compound & symmetry & system & method & remark & result \\
\hline
the gas-phase dissociative ionization e⁻ + CrOF → CrF + O⁺ + 2 e⁻ & - & - & B2GP-PLYP-D3(BJ)//ωB97X-D3(BJ) & not checked against measurements; spin-contaminated & minimum energy thermochemically required for the reaction at 0 K 18.51 eV \\
HfO$_{2}$ on gallium-terminated (001) GaAs & - & O atom (bonded to 4 Hf at 2.07 to 2.27 Å; 6.0 Å into the amorphous HfO2 from the interface) in a stack & r2SCAN ΔSCF on HSE06 geometries & atoms' shifts narrowly missed their lab check; one small model of the interface & ΔBE(O 1s) vs. the amorphous HfO$_{2}$ interior mean 0.55 eV \\
reaction HI* + O* → OH* + I* on Si-terminated MnP-type RhSi(011) (axes b < a < c) & - & - & rev-vdW-DF2 & not checked against measurements & ΔE$_{r}$ (each adsorbed species calculated separately) -2.34 eV \\
reaction N$_{2}$H$_{4}$* + I* → NH$_{2}$NH* + HI* on the Mo(111) surface & - & - & harmonic transition-state theory on r2SCAN+rVV10//rev-vdW-DF2 & the same calculation in rev-vdW-DF2 missed its lab check on barriers & log10(k$_{f}$/s⁻¹) at 200 °C, per site at unit coverages -11.2; log10(k$_{f}$/s⁻¹) at 300 °C, per site at unit coverages -6.7; log10(k$_{f}$/s⁻¹) at 400 °C, per site at unit coverages -3.5; log10 of the reverse rate coefficient in s⁻¹ per surface site at 300 °C, for unit coverages of the reacting species 4.0 \\
gas-phase dissociation Hf(NMe2)2(OiPr)⁺ → Hf(NMe2)2 + OiPr⁺ (rearranged) & - & - & ωB97M-V//ωB97X-D3(BJ) & not checked against measurements & 0 K dissociation energy 5.13 eV \\
a-InGaZnO$_{4}$ at a low density of 5.24 g/cm³ & - & Zn atom (neighbours O at 1.88, 1.96 and 2.00 Å; nearest metal In at 3.02 Å; 2.09 Å from the defect) at an O vacancy (charge +1; the missing O was bonded to 1 In and 2 Zn; nearest metals Zn at 2.1 Å, Zn at 2.2 Å, In at 2.2 Å, Zn at 3.5 Å and In at 5.0 Å) & HSE06 on r2SCAN geometries & not checked against measurements; a learned potential made the glass; the isotropic part lacks core polarization; this form is never the stable one in HSE06 & A$_{iso}$(⁶⁷Zn) 31.3 MHz; smallest-magnitude principal value of the ⁶⁷Zn hyperfine tensor 27.1 MHz; principal ⁶⁷Zn hyperfine coupling constant of intermediate magnitude 30.8 MHz; largest-magnitude principal component of the zinc-67 hyperfine interaction 36.0 MHz \\
an isolated pair of neutral O and S atoms & - & lowest electronic state found, relative to the separate atoms & scalar-relativistic PBE0 & not checked against measurements & interatomic potential at 0.1 Å 9593.8 eV; interatomic potential at 0.125 Å 6740.5 eV; interatomic potential at 0.15 Å 4986.4 eV; interatomic potential at 0.2 Å 2988.6 eV; interatomic potential at 0.25 Å 1902.3 eV; interatomic potential at 0.3 Å 1258.7 eV \\
gas-phase reaction SiCl3(NiPr2) → SiHCl3 + iPrN=CMe2 & - & - & CCSD(T)//PBE0-D3(BJ) & not checked against measurements & one-step enthalpic barrier at 298 K 280.1 kJ/mol \\
an O vacancy holding one H in amorphous In-Ga oxide (In:Ga = 1:2) & - & 22 sampled sites that can trap electrons, Fermi level at the conduction band minimum & HSE06 (relaxed in HSE06) & a learned potential made the glass; not checked against measurements & fraction of sites for which q = +1 is the stable charge state 100 % \\
Ta2C & P-3m1 & Ru migration by the vacancy mechanism, on Ta's site, paired with a vacancy of Ta & PBEsol on r2SCAN geometries & not checked against measurements; a structure wasn't relaxed in its final electronic state & impurity–vacancy binding energy (positive if attractive) 0.35 eV \\
the reaction Al(CH3)3* + TiF4* → Al(CH3)3F* + TiF3* on Al-terminated γ-TiAl(110) & - & - & harmonic transition-state theory on RPBE//rev-vdW-DF2 & may include the slab's own magnetism; a much lower path may exist; only an estimate, as no saddle converged; further bonds break past the saddle & log10 of the reverse rate coefficient in s⁻¹ per surface site at 300 °C, for unit coverages of the reacting species -1.9 \\
O vacancy decorated with 2 F atoms near the amorphous Al$_{2}$O$_{3}$/amorphous InGaZnO$_{4}$ interface & - & 0.7 Å deep in a-InGaZnO$_{4}$, measured from interface 2 & HSE06 & one site in one model; a lower structure may be missing; includes a wider rearrangement of the stack; not checked against measurements & binding energy relative to 2 separated F interstitials 6.3 Å deep in amorphous InGaZnO$_{4}$ (positive for binding), with the Fermi level at the a-InGaZnO$_{4}$ CBM 2.73 eV \\
β-Si3N4 & P63/m & B on Si's site next to interstitial H, net spin 1 μB at charge -1 and 0 μB at charge -2, in a metastable form at charge -1 & DD-r2SCAN & it has rearranged away from the named sites; one charge is never the lowest (negative U); the pair isn't bound at some charges; such values missed their lab check & vertical emission energy for radiative capture of an electron by the defect in charge state -1 3.16 eV; vertical optical ionization energy, electron to the conduction band, initial charge state -2 5.11 eV; classical (Franck-Condon) emission energy for radiative hole capture at charge -2 1.84 eV; vertical hole photoionization energy of the defect in charge state -1 3.79 eV \\
InGaZnO$_{4}$:Si (R3m, 11.1% substitution on the Ga site, [Si] = 1.4×10²¹ cm⁻³) & - & crystalline, Ga and Zn in distinct layers, ordered neutral dopants, lattice constants fixed at pristine r2SCAN values, SOC neglected & TASK on r2SCAN geometries & not checked against measurements & free electrons per dopant 1 \\
Si0.5Ge0.5(100)-(2×1), with one H on each dimer atom & - & AsH3 adsorbed, 1.22 nm² cell & HSE06-D3(BJ)//r2SCAN+rVV10 & not checked against measurements; one random arrangement of the alloy & molecular adsorption energy (negative if bound) -0.36 eV \\
B-tantala & - & Cr interstitial defect & DD-RSH-CAM & a lower state may be missing; a further charge may be stable; this method missed its lab check & maximum stable charge state 5 e; q$_{min}$ (lowest stable charge state) 0.00 e \\